Computed values

Within LC-ωPBE-D3(BJ)/SMD//B3LYP-D4, the oxidation of GeH(SiH3)2–SiH3 (SiGe model cluster) at the Ge–Si bond by CH3COOOH(aq) (single-step oxidation in 1 M etchant, 3 extra water molecules treated explicitly) (remark: this method missed its lab check; the change with temperature is unreliable; ωB97M-V's barriers for Ge and SiGe are far above those from measured etch rates) is found to have a log10 k (Eyring, per bond, k in s⁻¹, 80 °C, 1 M etchant) of -6.8.